[DFT (r2SCAN)] tetragonal sodium indium bromide Na4InBr5(001) surface (I4/m), 12.2 Å film: electron affinity = 1.54 eV
[hybrid DFT (HSE06)] monoclinic AgInSTe(010) surface (Cc), 8.6 Å film: electron affinity = 4.02 eV
[r2SCAN+D4] rhombohedral zinc indium sulfide ZnIn2S4 (R3m), isolated sheet, 1 layer (remark: doubtful): electron affinity = 4.06 eV
[DFT (r2SCAN)] rhombohedral LiYPo2(11-20) surface (R-3m), 13.1 Å film: electron affinity = 3.46 eV
[DFT (r2SCAN)] rhombohedral UO2F2 (R-3m), isolated sheet, 4 layers: electron affinity = 6.40 eV
[PBEsol+D3(BJ)] rhombohedral ordered Mg0.4Cd0.6S(11-20) surface (R-3m), 3.8 Å film: electron affinity = 3.98 eV
[DFT (r2SCAN)] rhombohedral Cd3HgS2Se2(11-20) surface (R3m), 8.4 Å film: electron affinity = 4.39 eV
[HISS] ordered PtS0.75Se1.25, isolated sheet (remark: doubtful): electron affinity = 4.18 eV
[DFT (r2SCAN)] monoclinic potassium aluminum niobium oxide KAl2NbO6(001) surface (C2/c), 5.7 Å film: electron affinity = 1.93 eV
[DFT (PBEsol)] rhombohedral scandium molybdenum oxide ScMoO2(11-20) surface (R-3m), 6.0 Å film: electron affinity = 1.89 eV
[DFT (PBEsol)] BaScCuTe3 (P21/m), (010) surface, 8.5 Å film: electron affinity = 3.47 eV
[HISS+SOC] monoclinic ordered GaTe0.25S0.75 (Cm), isolated sheet, 2 layers (remark: doubtful): electron affinity = 3.27 eV
[hybrid DFT (HSE06)] hexagonal rubidium gold telluride RbAuTe(11-20) surface (P6_3/mmc), 9.4 Å film: electron affinity = 2.18 eV
[DFT (PBEsol)] tetragonal K2NaTiOF5(100) surface (I4mm), 11.7 Å film: electron affinity = 2.89 eV
[WC] orthorhombic InAlPAs(100) surface (Pmn2_1), 10.2 Å film: electron affinity = 4.27 eV
[DFT (r2SCAN)] Ga4AlN2As3 (R3m), (11-20) surface, 3.7 Å film: electron affinity = 3.41 eV
[r2SCAN+D3(BJ)] NaIBr2 (P63/mmc), (11-20) surface, 9.2 Å film: electron affinity = 4.53 eV
[r2SCAN+rVV10] Rb2ZrBr6 (Fm-3m), (111) surface, 18.4 Å film: electron affinity = 3.47 eV
[N12-SX] HCdOF, (010) film, about 11 Å thick (on the ordered crystal's own axes), with Cl for the outermost F: electron affinity = 4.49 eV
[DFT (r2SCAN)] NiAs-type BaO (P63/mmc), (10-10) surface, 6.5 Å film: electron affinity = 0.60 eV; vs measured: BaO (Fm-3m): electron affinity 1.3 eV
[MVS] Mg2ZnTe3 (Cc), (010) surface, 20.1 Å film: electron affinity = 3.12 eV
[DFT (PBEsol)] trigonal AcScTeO6(11-20) surface (P312), 8.0 Å film: electron affinity = 4.49 eV
[DFT (PBEsol)] antiperovskite Sr3GeO(001) surface (Pnma), 3.5 Å film: electron affinity = 2.54 eV
[r2SCAN+rVV10] ilmenite-type NiTiO3(11-20) surface, 7.5 Å film (remark: not the ground state): electron affinity = 5.08 eV